DFT results

YScAl4N6 (yttrium scandium aluminum nitride) (Pm, No. 6) / PBEsol / cell volume per atom 9.9 Å3/atom
Se4SiSn (P21/c, No. 14) / PBEsol / cell volume per atom 23.1 Å3/atom